Simulation summary

PBE0 gives neutral V_{P} in zincblende indium monophosphide (cell size N_atoms = 32) (remark: doubtful) a total spin moment per cell of 0.500 μB and a largest local spin magnetic moment μ_spin of 0.038 μB.
r²SCAN+D3(BJ)-ATM predicts that H_{O} (site 2 of 4) in yttrium orthotantalate (P21) (1/16 substitution) has a total spin moment per cell of 1 μB and a largest local spin magnetic moment μ_spin of 0.202 μB.
GGA-PBE gives C_{N} (site 4 of 4) in α-trisilicon tetranitride (1/16 substitution) a total spin moment per cell of 0.999 μB and a largest local spin magnetic moment μ_spin of 0.363 μB.
GGA-PBEsol gives Ga_{Cd} in CdMnTi2O6 (Pc) (1/4 substitution) (remark: not the ground state; doubtful: the moment doesn't fit the electron count, so bands are partly filled on this k-mesh) a total spin moment per cell of 19.92 μB and a largest local spin magnetic moment μ_spin of 3.986 μB.
vdW-DF-C09 predicts that O_{N} (next to 6 Al) in ordered Sc0.25Al0.75N (Pm-3m) (25% O substitution) (remark: doubtful) has a total spin moment per cell of 0.000 μB and a largest local spin magnetic moment μ_spin of 0.000 μB.
r²SCAN+D3(BJ)-ATM gives neutral V_{Al} (site 2 of 4) in ordered In0.5Al0.5P (R3m) (cell size N_atoms = 48) (remark: doubtful: the moment doesn't fit the electron count, so bands are partly filled on this k-mesh) a total spin moment per cell of 2.75 μB and a largest local spin magnetic moment μ_spin of 0.314 μB.
DFT-LDA predicts that neutral V_{B} in w-boron nitride (P63mc) (biaxially strained by +1.5% in the (0001) plane, cell of 48 atoms) has a total spin moment per cell of 3 μB and a largest local spin magnetic moment μ_spin of 0.559 μB.
GGA-PBE gives neutral V_{Sb} (next to 2 Se and 4 Te) in a sheet of BiSbSeTe2 (cell size N_atoms = 20) (remark: doubtful: the moment doesn't fit the electron count, so bands are partly filled on this k-mesh) a total spin moment per cell of 0.558 μB and a largest local spin magnetic moment μ_spin of 0.098 μB.
PBEsol+D3(BJ) gives Si substituting for P (next to 3 Al and 1 Ga) in GaAlP2 (P3m1) (1 in 18) (remark: doubtful) a total spin moment per cell of 0.498 μB and a largest local spin magnetic moment μ_spin of 0.065 μB.
GGA-PBE predicts that neutral V_{In} (site 1 of 5) in In5AlN6 (P3m1) (cell size N_atoms = 36) has a total spin moment per cell of 2.993 μB and a largest local spin magnetic moment μ_spin of 0.652 μB.
GGA-PBEsol gives neutral V_{Ni} in hexagonal perovskite rubidium nickel trichloride (cell size N_atoms = 30) (remark: not the ground state) a total spin moment per cell of 8 μB and a largest local spin magnetic moment μ_spin of 1.349 μB.
DFT-LDA gives Pb_{Na} in KNa2BN2 (I4/mmm) (1/10 substitution) (remark: doubtful: the moment doesn't fit the electron count, so bands are partly filled on this k-mesh) a total spin moment per cell of 0.847 μB and a largest local spin magnetic moment μ_spin of 0.119 μB.
r²SCAN+D3(BJ) predicts that Sb_{Si} (site 4 of 5) in TiSiC2 (Cm) (20% Sb substitution) (remark: doubtful: the moment doesn't fit the electron count, so bands are partly filled on this k-mesh) has a total spin moment per cell of 0.837 μB and a largest local spin magnetic moment μ_spin of 0.188 μB.
r²SCAN+D3(BJ) predicts that P_{Se} (site 2 of 3) in Tl2Ga2SSe3 (P3m1) (8.33% P substitution) (remark: doubtful: the moment doesn't fit the electron count, so bands are partly filled on this k-mesh) has a total spin moment per cell of 0.556 μB and a largest local spin magnetic moment μ_spin of 0.052 μB.
GGA-PBE gives Cd substituting for In (6-fold site) in InGaS3 (Cm) (16.7% Cd) a total spin moment per cell of 0.999 μB and a largest local spin magnetic moment μ_spin of 0.317 μB.
GGA-PBEsol predicts that neutral V_{Ge} (site 2 of 2) in Ge2SiN4 (Cc) (cell size N_atoms = 28) has a total spin moment per cell of 4 μB and a largest local spin magnetic moment μ_spin of 0.471 μB.